DFT results

SrLi$_{2}$SiS$_{4}$ [I$\bar{4}$2m] by PBEsol → directionally averaged hole effective mass (harmonic mean) 0.737 m_e, Hill shear modulus 25.82 GPa, Hill Young's modulus E$_{H}$ 65.34 GPa, single-crystal elastic constant C11 89.90 GPa, single-crystal elastic constant C12 30.15 GPa
KAuCdS2 [P2/c] by PBEsol → directionally averaged hole effective mass (harmonic mean) 0.889 m_e, Hill shear modulus 9.31 GPa, Hill Young's modulus E$_{H}$ 24.69 GPa, Poisson's ratio from the Hill-averaged bulk and shear moduli 0.326, polycrystalline longitudinal sound velocity 2.581 km/s
PbCaKRbO$_{4}$ [P2/m] by r2SCAN → directionally averaged hole effective mass (harmonic mean) 1.409 m_e, highest Γ-point phonon frequency of the simulation cell 460.2 cm^-1, formation energy referenced to the P2/m phases of K$_{2}$CaPbO$_{4}$ and Rb$_{2}$CaPbO$_{4}$ 17.73 meV per atom
ScIn3O6 [R3] by r2SCAN+rVV10 (remark: doubtful) → directionally averaged hole effective mass (harmonic mean) 2.015 m_e
RuLuRbH$_{6}$ [F$\bar{4}$3m] by r2SCAN+D3(BJ)-ATM (remark: doubtful) → directionally averaged hole effective mass (harmonic mean) 4.143 m_e
InCu2PSe4 [I-42m] by HLE17 → directionally averaged hole effective mass (harmonic mean) 1.597 m_e
Mg5SSe4 [Immm] by AK13 → directionally averaged hole effective mass (harmonic mean) 0.733 m_e
MgLa2SiO6 [R-3] by SOGGA11 → directionally averaged hole effective mass (harmonic mean) 1.847 m_e
cesium rubidium potassium iodide (CsRb2KI4) [Cmmm, no. 65] by PBEsol → directionally averaged hole effective mass (harmonic mean) 1.067 m_e, Hill shear modulus 5.21 GPa, Hill Young's modulus E$_{H}$ 13.49 GPa, highest Γ-point phonon frequency of the simulation cell 103.5 cm^-1, formation energy referenced to the Cmmm phases of Rb$_{3}$KI$_{4}$ and Cs$_{3}$KI$_{4}$ -1.202 meV per atom, Poisson's ratio from the Hill-averaged bulk and shear moduli 0.295
Ti2Ir2BiSb [P-4m2] by SCAN+rVV10 → directionally averaged hole effective mass (harmonic mean) 0.467 m_e
Sr6Te5Se [C2/m] by PBEsol → directionally averaged hole effective mass (harmonic mean) 0.341 m_e, Hill shear modulus 22.81 GPa, Hill Young's modulus E$_{H}$ 56.74 GPa, highest Γ-point phonon frequency of the simulation cell 151.8 cm^-1, Poisson's ratio from the Hill-averaged bulk and shear moduli 0.244, polycrystalline longitudinal sound velocity 3.700 km/s
AgRb$_{5}$C$_{2}$O$_{6}$F$_{2}$ [Pm] by r2SCAN (remark: doubtful) → directionally averaged hole effective mass (harmonic mean) 7.553 m_e